{"compound": "film of F-43m ZnS(110) on P-4m2 Ga2AsP(112) [zincblende (110)], lattice match 2", "method": "r²SCAN+rVV10", "interfacial separation energy per unit area [J/m²]": 1.52, "distance between the closest film and substrate atoms [Å]": 2.34, "interface dipole potential step [eV]": -0.03}
{"compound": "2L-Mg2Tl2Se5", "method": "r²SCAN+rVV10", "remark": "this method failed a lab check: work of separation", "reversible work of separation per unit interface area [J/m²]": 0.28}